aluminium chloride (AlCl3), Al-site Ge in a sheet, 12.5% Ge | HSE06+D3(BJ) | calculated widest gap near the Fermi level 3.732 eV | calculated gap between filled and empty levels 1.104 eV | net spin moment of the cell 1 μB | largest spin moment on one atom 0.294 μB